Calculated properties

Compound; Symmetry; System; Theory; Remark; Result
the aqueous cleavage of the In-O bond of In(OH)2(H2O)-OZn(OH)(H2O)2 (a cluster model of an oxide of In, Ga, Zn or Sn, such as IGZO or ITO) by water; -; 3 further explicit waters, in pure water, hydrolysis; PBE0-D3(BJ)/SMD//B3LYP-D4; "this method missed its lab check; the metal has fewer neighbors than in many solids, so may react far more easily than its film; the metal may hold too few waters; ωB97M-V's barriers on metals are below measured ones; forms with a further bridge, which can be much lower, were left out"; "free energy of activation ΔG_act (25 °C, max. rise from reactants or any prior minimum) 41.2 kJ/mol; log10 of the Eyring rate constant per bond (s⁻¹) in pure water at 25 °C 5.6"
Si–N bond rupture upon H3PO4 attack on the silicon nitride model compound Si(OH)3-NHSi(NH2)3 in aqueous media; -; 3 further explicit waters, etchant at 1 mol/L, associative path; ωB97M-V/SMD//B3LYP-D4; this method missed its lab check; "Gibbs free energy of the reactant complex relative to the separated reactants at 25 °C -17.7 kJ/mol; Gibbs free energy change at 25 °C from the separated reactants to transition state 1 (Si-O bond-forming step) 33.5 kJ/mol; Gibbs free energy of the intermediate (adduct) relative to the separated reactants at 25 °C -6.5 kJ/mol; product-complex free energy at 25 °C, referenced to the free reactants -53.0 kJ/mol"
GaN (gallium(III) nitride); -; nearest-neighbor F_i–Be_Ga pair, charge -1, spin 1/2, about Cs symmetry, nucleus: F with 1 Be at 1.54 Å, part of the defect, 2.05 Å from the atom with the most spin; DD-PBE0 on HSE06 geometries; -; "¹⁹F isotropic hyperfine interaction A_iso 509 MHz; anisotropic hf coupling A_aniso of ¹⁹F (A∥ = A_iso + 2A_aniso) 213 MHz; spin density integrated over the atom's Voronoi cell 0.106 electrons"
TaN; P-62m; dissolved Ca, rich limits set by the pure elements or spontaneous vacancies, ignoring other compounds; optB86b-vdW on r²SCAN geometries; "the same calculation in r2SCAN missed its lab check; may not be converged with the cell's size; this route is in doubt"; "activation energy for Ta-vacancy-mediated diffusion at equilibrium under Ta-rich conditions, referenced to the most stable site 7.00 eV; equilibrium activation energy for diffusion by the Ta vacancy mechanism, relative to its most stable site (N-rich limit) 4.32 eV"
adsorbed Co monomer on Ta(110) stretched biaxially by 1.5%; -; -; RPBE; "not checked against measurements; functionals disagree on its spin"; hopping diffusion barrier E_hop along the lowest-barrier direction 0.531 eV
zinc-blende ZnS; F-43m; point defect Ti_Zn, charge +2, atom: S with 1 Ti at 2.29 Å and 3 Zn at 2.46 Å, 2.3 Å from the defect; HSE06 ΔSCF on r²SCAN geometries; such values missed their lab check, which had only other elements; S 2p binding energy shift with respect to the pristine bulk 1.22 eV
single Br atom, free-standing graphene, 21.8° tilt grain boundary of 5- and 7-rings; -; -; transition-state theory on RPBE-D3(0) on r²SCAN+rVV10 geometries; "not checked against measurements; bonds of the sheet break open; a lower site may be missing; the atom probably desorbs more easily than it passes; rough, by a factor of ten or more; no tunnelling"; "log10 of the jump frequency in s⁻¹ from the landing site over the through-membrane barrier at 25 °C -156.0; log10 of the jump frequency in s⁻¹ from the landing site over the through-membrane barrier at 400 °C -63.2"
clean ZrN(100); -; "etch step *Zr + *NH2 + HF(g) → *Zr-F + NH3(g) (HF turning NH2 into NH3; once the site has reacted with 2 HF), 1.36 nm² cell"; transition-state theory on r²SCAN+rVV10; "not checked against measurements; the products lie above the transition state"; "base-10 logarithm of the forward rate constant in s⁻¹ at 25 °C, with the adsorbed state as the initial state 7.6; base-10 logarithm of the forward rate constant in s⁻¹ at 250 °C, with the adsorbed state as the initial state 10.2; base-10 logarithm of the forward rate constant in s⁻¹ at 600 °C, with the adsorbed state as the initial state 11.6"
glassy GeSe; -; reaction Ge-Ge + NH3 → Ge-NH2 + H-Ge of one molecule with one Ge-Ge bond, at one 2.6 Å bond picked as typical, with the attacked Ge bonded to 3 Se and 1 Ge, and the leaving Ge to 2 Se and 1 Ge at angles of 94° and 103° to the bond; PBE0-D3(BJ) on r²SCAN+rVV10 geometries; "a learned potential made the glass; the attacked bond doesn't fully break"; "calculated electronic gap of the cell at k = 0 in the transition state (TS) 1.98 eV; calculated Γ-point band gap of the product supercell 1.97 eV"
Sn-for-Cu substitution at the (211) twin boundary in θ-CuAl2; -; 2.71 solute atoms per nm²; r²SCAN; "may include another fault beside the boundary; a lower, rearranged form isn't counted"; "minimum Sn-Cu internuclear distance 2.54 Å; minimum Sn-Al internuclear distance 2.75 Å; Bader charge of the Sn solute -1.02 e; solute-induced expansion normal to the boundary (relative to the clean boundary) 0.39 Å"
reaction MoO(OH)Cl2* → MoO2Cl2* + H* on tetragonal MoSi2(110); -; -; non-spin-polarized r²SCAN+rVV10//rev-vdW-DF2 in VASP; "the same calculation in rev-vdW-DF2 missed its lab check; these minima needn't be the lowest"; "forward barrier height from the neighboring reactant-side minimum to the saddle point 0.976 eV; reverse barrier from the local minimum just after the transition state 0.429 eV"
rearranged bare-surface C54-TiSi2(001) with 0.6 O atoms per nm² adsorbed; -; 1.57 nm² cell; r²SCAN+rVV10; "a rebuilt layer, which a real surface needn't reach; from a provisional projection"; "average O–Si ICOHP of added O atoms bonded to 1 Si and 2 Ti -6.94 eV; mean O–Si BO from ICOBI for added O bound to 1 Si and 2 Ti 0.64; average ICOHP per O–Ti bond, added O bound to 1 Si and 2 Ti -3.41 eV; mean ICOBI(O–Ti) bond order, added O bonded to 1 Si and 2 Ti 0.49"
polar orthorhombic (Pca21) Hf0.5Zr0.5O2 with Sc on 9.38% of the cation sites and V on 9.38% of the cation sites; -; stress-free, one quasi-random Hf13Zr13Sc3V3O64 cell, uniform polarization reversal through the tetragonal structure; r²SCAN+rVV10; -; "mean anion–cation relative displacement 0.461 Å; Z* of an anion averaged over its travel -1.99 e"
a single Ru adatom on bare rutile TiO2(110); -; -; rev-vdW-DF2; "the same calculation in r2SCAN+rVV10 missed its lab check on barriers; the adatom is metastable, as it's lower once it enters or rearranges the surface; assumes that the spin changes freely along the path; depends on the slab's thickness"; hopping diffusion barrier E_hop along the lowest-barrier direction 0.287 eV
amorphous In-Zn oxide (In:Zn = 1:5); -; "O atom (bonded to 4 Zn; 3.06 Å from the defect) at an O vacancy holding one H (charge -1; as H on metal; the missing O was bonded to 2 In and 2 Zn; nearest metals Zn at 1.8 Å, In at 2.3 Å, In at 2.4 Å, Zn at 2.7 Å and Zn at 3.6 Å)"; HSE06 on r²SCAN geometries; "such values missed their lab check; a learned potential made the glass; it may ionize in a larger cell; metals trap two of the electrons, and in HSE06 such forms are almost never as stable as charge +1"; nuclear quadrupole coupling constant C_Q of ¹⁷O -2.35 MHz
low-cristobalite SiO2(101) with 4.9 single silanol groups per square nanometre; -; "reaction O-Ni(C5H5)* + H2O → O-Ni(OH)* + CpH (co-reactant's ligand exchange; following O-H* + NiCp2 → O-Ni(C5H5)* + CpH; the grafted Ni is bonded to one O of the surface), 1.63 nm² cell"; ωB97M-V//r²SCAN+rVV10; not checked against measurements; "binding energy before reaction (negative if bound) -0.84 eV; reaction energy after desorption of the gaseous product, relative to the separated reactants 0.59 eV; pre-desorption reaction energy, from separated reactants to adsorbed products 0.10 eV; E_des of the gaseous product 0.49 eV"
reaction Hf(N(CH3)2)3Cp(g) + 2 SiH4(g) → HfSi2(s) + 4 C2H4(g) + 3 HCN(g) + 6 H2(g); -; -; r²SCAN+rVV10//rev-vdW-DF2; this method missed its lab check, putting depositions too far uphill; "reaction energy from total electronic energies 8.72 eV; reaction free energy at 200 °C with each gas at 1 bar 1.03 eV; reaction free energy at 300 °C with each gas at 1 bar -0.36 eV; reaction free energy at 400 °C with each gas at 1 bar -1.76 eV"
amorphous InGaZnO4 (cooled at 3 K/ps); -; "Ga atom (bonded to 4 O; 3.91 Å from the defect) at an O vacancy holding two H (charge +2; as one H on metal and a hydroxyl; the missing O was bonded to 2 In and 2 Zn; nearest metals In at 2.1 Å, In at 2.1 Å, Zn at 2.2 Å, Zn at 2.5 Å and Ga at 3.4 Å)"; HSE06 on r²SCAN geometries; "such values missed their lab check; a learned potential made the glass"; gallium-71 quadrupolar coupling C_Q 12.6 MHz
amorphous gallium-zinc oxide (2:1 Ga:Zn); -; "Ga atom (neighbours O at 1.86, 1.88, 1.92, 2.01, 2.12 and 2.17 Å; nearest metal Ga at 2.93 Å; 3.55 Å from the defect) at interstitial H (charge +1; as a hydroxyl; nearest metals Ga at 2.4 Å, Ga at 2.5 Å, Zn at 2.5 Å, Ga at 2.6 Å and Ga at 3.4 Å)"; HSE06 ΔSCF on r²SCAN geometries; "not checked against measurements; a learned potential made the glass; includes a lasting rearrangement of the glass; without the cell's charged background, about 0.2 eV higher per unit of positive charge"; Ga 2p XPS binding energy shift vs. the mean over Ga atoms in the defect-free film -0.54 eV
Si (elemental silicon); -; point defect Se_Si, neutral, 1e20 defects/cm³; HSE06 (partly with r²SCAN force constants) + T-matrix and Boltzmann transport; "the same calculation in r2SCAN missed its lab check; rough, as its electronic state depends on the k-points; the force constants are rough"; "lattice thermal conductivity κ_L at room temperature in the mass-only approximation for defect scattering 104 W/m-K; κ_lat at room temperature with the defect modeled as a pure force-constant perturbation 84.2 W/m-K"
zinc-blende GaAs; F-43m; Sn on As's site, charge +1, 2 unpaired electrons, no free-carrier scattering, 1e20 defects/cm³; PBEsol (partly with r²SCAN force constants) + T-matrix and Boltzmann transport; "the same calculation in r2SCAN missed its lab check on dopants that give free carriers; the defect's scattering is probably a little low; leaves out scattering by the defect's spin or reorientation; rough, as its electronic state depends on the k-points"; "average inverse relaxation time for phonon-defect scattering at 0.5 THz (force-constant change ΔK only) 0.070 ns⁻¹; average inverse relaxation time for phonon-defect scattering at 1 THz (force-constant change ΔK only) 1.5 ns⁻¹; average inverse relaxation time for phonon-defect scattering at 1.5 THz (force-constant change ΔK only) 18 ns⁻¹; average inverse relaxation time for phonon-defect scattering at 2 THz (force-constant change ΔK only) 67 ns⁻¹; average inverse relaxation time for phonon-defect scattering at 3 THz (force-constant change ΔK only) 67 ns⁻¹; average inverse relaxation time for phonon-defect scattering at 4 THz (force-constant change ΔK only) 7.8 ns⁻¹"
Pca2₁ Hf0.75Zr0.25O2 with 6.25% Sr on cation sites, compensated by vacancies on 3.12% of O sites; -; stress-free, one quasi-random Hf23Zr7Sr2O62 cell, uniform polarization reversal through the tetragonal structure; r²SCAN; "not checked against measurements; the tetragonal structure is distorted"; "ferroelectric switching barrier 66.4 meV per formula unit; energy offset of the reversed-polarization state from the starting state, without dopant migration 64.8 meV per formula unit; ferroelectric polarization P_s along c, half of the total reversal 2P_s 40.4 μC/cm2"
HF-induced Si–C bond rupture in SiF3-CH2Si(OH)3 (a molecular model of SiC or SiCO) in aqueous media; -; 3 further explicit waters, etchant at 1 mol/L, associative path; PBE0-D3(BJ)/SMD//B3LYP-D4; this method missed its lab check; "free energy of activation ΔG_act (25 °C, max. rise from reactants or any prior minimum) 131.5 kJ/mol; log10 of the pseudo-first-order Eyring rate constant per bond in s⁻¹ at 25 °C and 1 mol/L etchant -10.2"
interstitial hydrogen close to the interface between HfO2 and GaAs(110); -; 0.0 Å into the GaAs from interface 2, the lower (110) face of GaAs against HfO2, bonded to 1 H at charge +1, bonded to 1 Hf at charge -1; HSE; "one site in one model; the defect moves or rebonds away from this site; this method missed its lab check"; isotropic Ga-69 hyperfine coupling constant of the atom with the largest spin density, charge state 0 2388.9 MHz
cubic scandium(III) oxide; -; nearest-neighbor H_i–H_i pair, charge 0, C1 symmetry, local vibrational mode: the highest of 4, mainly a stretch of H-H; RPBE at r²SCAN's lattice; the structure may be metastable in r2SCAN; harmonic frequency 4219 cm^-1
amorphous indium gallium zinc oxide with an atomic ratio of In:Ga:Zn = 1:1:2; -; "O atom (bonded to 3 In; to 2 In and 1 Zn without the defect; 3.77 Å from the defect) at an O vacancy (charge +2; the missing O was bonded to 1 Ga and 2 Zn; nearest metals Zn at 2.4 Å, Zn at 2.5 Å, Ga at 3.0 Å, Zn at 3.1 Å and Ga at 3.3 Å)"; HSE06 on r²SCAN geometries; "such values missed their lab check; a learned potential made the glass"; nuclear quadrupole coupling constant C_Q of ¹⁷O 4.70 MHz
H2O* → OH* + H* on Rh(211) at a MeCp precoverage of 1.7 nm⁻²; -; 1.78 nm² cell; RPBE//rev-vdW-DF2; "the layer has a lower arrangement that the search missed; counts from the reactant's rearranged layer"; reverse activation energy relative to the separately adsorbed products 1.53 eV
4H-carborundum; P6_3mc; nearest-neighbor O_i–C_i pair, net spin 1 μB at charge -1 and 0 μB at charge -2; r²SCAN; such energies were too low in their lab check; "Franck-Condon photoionization energy for electron release from charge -2 0.84 eV; vertical emission energy for radiative hole capture at charge state -2 1.77 eV"
wet-etch step in which H2O2 cleaves the Sc-N bond of Sc(OH)2(H2O)-NHSc(OH)2(H2O), a cluster representing ScN, in water without breaking its own O-O bond; -; 3 further explicit waters, etchant at 1 mol/L, a path on which the metal first binds the new group; ωB97M-V/C-PCM//B3LYP-D4; "this method missed its lab check; the change with temperature is unreliable; the metal has fewer neighbors than in many solids, so may react far more easily than its film; the metal may hold too few waters; ωB97M-V's barriers on metals are below measured ones; forms with a further bridge, which can be much lower, were left out"; log10 of the pseudo-first-order Eyring rate constant per bond in s⁻¹ at 80 °C and 1 mol/L etchant 4.3
bare (111)-oriented platinum surface; -; ordered monolayer of the phosphonic acid C11H25O3P (R-PO(OH)2 → RPO3H* + ½ H2, R = undecyl), 5 molecules per nm², 1 per cell; rev-vdW-DF2; includes a rearrangement of the surface; "number of gauche defects in the tails 0 per cell; average number of bonds formed with the substrate 2 per molecule; mean O_ads–Pt_surf bond length 2.17 Å"
added La atom in a-Y2Si2O7; -; charge +3, Fermi level at mid-gap, mean over cells' lowest sites; HSE06 on r²SCAN geometries; "not checked against measurements; a learned potential made the glass"; solution energy relative to a free La atom -8.67 eV
near-interfacial H_i defect in the a-SiO2/single-layer MoS2 heterostructure; -; 7.7 Å into the amorphous SiO2 from interface 2, bonded to 1 O at charge +1, bonded to 1 Si at charge -1; TASK; "one site in one model; the same calculation in HSE06 missed its lab check"; energy separation from the monolayer MoS2 VBM up to the (+1/-1) transition level 1.74 eV